First-principles data

Q: What does r²SCAN give for Mn on Mg's site in MgZnO2 in Pmc21 (an ordered alloy)?
A: The nearest-neighbour distance dNN of Mn (neighbour: O), charge 0 is 2.04 Å and the Mn displacement from the ideal lattice site, charge state 0 is 0.01 Å.

Q: What does HSE06 on r2SCAN geometries give for an In atom (with a share of the trapped electrons; neighbours O at 2.13, 2.15 and 2.16 Å; nearest metal Ga at 2.64 Å; 1.73 Å from the defect) at an O vacancy with one H 2.3 Å away (charge -1; as H on metal; the missing O was bonded to 1 In and 2 Ga; the metals nearest to the vacant site are Ga at 1.7 Å, In at 1.7 Å, Ga at 2.2 Å, Zn at 3.2 Å and In at 3.2 Å) in amorphous mixed oxide of indium, gallium and zinc in the atomic proportions 2:1:1 (remark: such values missed their lab check, which had only other elements; a learned potential made the glass; it may ionize in a larger cell; metals trap two of the electrons, and in HSE06 such forms are almost never as stable as charge +1)?
A: The QCC C_Q for In-115 is 304 MHz and the quadrupolar asymmetry parameter ηQ is 0.81.